Formula	System	Theory	Remark	net Rh deposition per ALD cycle at 100 °C [atoms/nm²]	net Rh deposition per ALD cycle at 200 °C [atoms/nm²]
Rh(CH2CHCH2)(CO)2/N2H4 thermal ALD process for Rh on Rh(211)	doses: 10 Pa for 2 s then 100 Pa for 10 s, with 5 s purges	a mean-field microkinetic model on r²SCAN+rVV10//rev-vdW-DF2 (worse than guessing on published processes)	this model missed its lab check; every site acts as a step edge in the model; the precursor already loosens a ligand as it lands; the model has no sink for the precursor's carbon, so any that stays limits growth; the slab's lower magnetic state isn't used; self-limited growth, with solid C favoured	0.83	1.1